Simulation summary

compound & space group & case & theory & remark & result \\
\hline
second intermediate in the aqueous cleavage of the In-O bond of In(OH)2(H2O)-OZn(OH)(H2O)2 (a cluster model of an oxide of In, Ga, Zn or Sn, such as IGZO or ITO) by HF with H3O⁺ & - & 3 further explicit waters, etchant at 1 mol/L, its parts already together, a path on which the metal first binds the new group; at this point: with the bond whole and a new group other than water on the metal & B3LYP-D4/C-PCM & - & distance between the central In and the leaving O 2.334 Å; In–F distance to the incoming group 2.055 Å; angle between the newly formed bond and the leaving-group bond 167 deg \\
amorphous SiO2 surface bearing 4.1 OH groups per nm² & - & reaction O-H* + SiMe3(NMe2) → O-SiMe2(NMe2)* + CH4 (first ligand exchange), 1.45 nm² supercell & RPBE//r²SCAN+rVV10 & not checked against measurements; one patch of a glass that a learned potential made & adsorption energy before reaction (negative if bound) 0.14 eV; net reaction energy including product desorption, from separated reactants to separated products -1.08 eV; energy of reaction from isolated reactants to isolated products, at the best site identified -1.35 eV; reaction energy to the adsorbed product state, referenced to the separated reactants, before desorption -0.83 eV; energy needed to release the adsorbed product into the gas phase -0.25 eV \\
wurtzite AlN with 16.7% Mg and 16.7% Zr on the cation sublattice & - & (0001) thin film under +2% biaxial strain, one quasirandom Al32Mg8Zr8N48 supercell & DFT (LDA) & the same calculation in r2SCAN+rVV10 missed its lab check & high-frequency dielectric constant perpendicular to the c axis 5.36; electronic contribution-only relative permittivity ε_∞,33, 3 ∥ c 5.66 \\
bare TiN(100) & - & reaction Ru(dmbd)(CO)3 → Ru(CO)3* + dmbd* (Ru(dmbd)(CO)3 = tricarbonyl(2,3-dimethylbutadiene)ruthenium) at a full inhibitor layer of acetylacetone (enol) (bound by Hacac → C5H7O2* + ½ H2; 3.4 per nm²), less one molecule per cell,, 1.78 nm² cell, gas at 10 Pa & transition-state theory on optB88-vdW//r²SCAN+rVV10 & not checked against measurements; from a constrained structure, not a true saddle; its electronic state is in doubt; with estimated vibrations & log10 of the forward rate constant from the adsorbed state (s⁻¹) at 250 °C -14.9 \\
bare Ru(0001) & - & RuO4 adsorbed on a full inhibitor layer of butanal (bound by butanal → C4H7O* + ½ H2; 3.8 per nm²), less one molecule per cell,, 1.57 nm² cell & transition-state theory on r²SCAN+rVV10 & not checked against measurements; with estimated vibrations & k_B T² d ln k_des/dT for molecular desorption at 250 °C 4.32 eV; log10 of the desorption prefactor of the molecularly adsorbed species in s⁻¹ at 250 °C 17.7; decadic logarithm of the molecular desorption rate constant in s⁻¹ at 150 °C -33.7; decadic logarithm of the molecular desorption rate constant in s⁻¹ at 250 °C -23.9; decadic logarithm of the molecular desorption rate constant in s⁻¹ at 350 °C -17.2 \\
AsH3/Ge(100)-p(2×2), clean surface with buckled dimers & - & not dissociated, surface concentration 0.78E14 cm-2 & RPBE-D3//r²SCAN+rVV10 & the same calculation in r2SCAN+rVV10 missed its lab check; at best metastable, as a reacted form is lower in r2SCAN+rVV10 & adsorption energy, defined as E(adsorbate/surface) − E(surface) − E(free adsorbate) -0.59 eV \\
isolated neutral Ti–Sr atom pair & - & most stable electronic state found within the spin-unrestricted approach & scalar-relativistic MP2 & unlike r2SCAN's & N↑ − N↓ at 1.8 Å separation 0.00; N↑ − N↓ at 2 Å separation 0.00 \\
aqueous Si-O scission with HF2⁻ as the etching species (Si(OSiH3)3-OSiH3 cluster for SiO2) & - & 3 added explicit waters, c(etchant) = 1 mol/L, along the associative path & B3LYP-D4/C-PCM & this method missed its lab check & ΔG at 25 °C from the lower to the upper of the two points defining the ωB97M-V barrier 71.7 kJ/mol \\
adsorbate-free Co(0001) surface & - & ordered monolayer of the thiol C4H10S (R-SH → RS* + ½ H2, R = butyl), surface density 3.81 molecules per nm², 1 in each cell & r²SCAN+rVV10 on rev-vdW-DF2 geometries & not checked against measurements; uncertain by about 0.2 μB & spin moment of the ferromagnetic slab after coating minus that before 0.1 μB per molecule \\
W & #229 & mixed 1/2⟨111⟩ dislocation (character angle 71°) with an O interstitial, b = 1/2⟨111⟩, line direction ⟨111⟩, slip plane (110), defect spacing of 8.2 Å along the line & DFT-PBEsol & - & nearest-neighbor distance of O in the bulk 1.94 Å; Löwdin atomic charge on O (bulk) -0.46 e \\
monoclinic HfO2 & P21/c & interstitial H next to interstitial N, charge +1, spin 1/2, about C1 symmetry, nucleus: N with 1 H at 1.05 Å, 1 O at 1.35 Å and 4 Hf at 2.18 to 2.83 Å, part of the defect and with the most spin & PBEsol on HSE06 geometries & this charge is never the stable one; the sign means little, as η is near 1 & ¹⁴N quadrupole coupling constant e²qQ/h -4.32 MHz \\
gaseous InMe2Cl⁺ & - & doublet, cation of: chlorodimethylindium & ωB97X-D3(BJ) & - & shortest center-to-ligand In-C distance 2.098 Å; longest center-to-ligand In–C distance 2.515 Å; R_In–Cl 2.239 Å; C–In–C angle 104 deg; smallest C–In–Cl bond angle 96 deg; largest carbon–indium–chlorine bond angle 160 deg \\